Simulation summary

According to GGA-PBEsol, wz-GaN with a cation-site B concentration of 16.7% (biaxially strained (-1%) (0001) film, single Ga40B8N48 SQS, coherent polarization reversal through the layered hexagonal phase) (remark: the same calculation in r2SCAN+rVV10 missed its lab check; real films switch at far lower fields) has an intrinsic switching field from the maximum slope of the energy path, forward of 40.8 MV/cm and a backward-switching intrinsic Ec, from the steepest gradient of the energy–polarization path of 39.3 MV/cm.
According to GGA-PBEsol, Gd–Ga co-doped polar o-phase ZrO2 (Pca2_1) with Gd on 3.12% and Ga on 3.12% of cation sites, compensated by vacancies on 1.56% of O sites (zero external stress, single Zr30GdGaO63 SQS cell, concerted ferroelectric switching by O migration across the cation layers via Pbcm) (remark: the same calculation in r2SCAN+rVV10 missed its lab check; real films switch at far lower fields) has an intrinsic switching field from the maximum slope of the energy path, forward of 13.9 MV/cm and a backward-switching intrinsic Ec, from the steepest gradient of the energy–polarization path of 13.3 MV/cm.
According to r²SCAN, Y–Sc co-doped polar o-phase Hf0.5Zr0.5O2 (Pca2_1) with Y on 3.12% and Sc on 3.12% of cation sites, compensated by vacancies on 1.56% of O sites (stress-free cell, one SQS of composition Hf15Zr15YScO63, uniform +P to -P reversal, polar ↔ spacer layers) (remark: the same calculation in r2SCAN+rVV10 missed its lab check; another path to the same state is lower; real films switch at far lower fields) has an intrinsic switching field from the maximum slope of the energy path, forward of 14.7 MV/cm and a backward-switching intrinsic Ec, from the steepest gradient of the energy–polarization path of 11.4 MV/cm.
At the LDA level, vacancy-compensated Sc-doped Pca2₁ Hf0.5Zr0.5O2, Sc on 6.25% of cation sites and vacancies on 1.56% of O sites ((001)-oriented film at +2% epitaxial strain, biaxial, one Hf15Zr15Sc2O63 special quasirandom structure, uniform switching through the Pbcm phase, oxygen ions passing through the cation planes) (remark: the same calculation in r2SCAN+rVV10 missed its lab check; real films switch at far lower fields) shows an intrinsic switching field from the maximum slope of the energy path, forward of 16.3 MV/cm and a backward-switching intrinsic Ec, from the steepest gradient of the energy–polarization path of 16.0 MV/cm.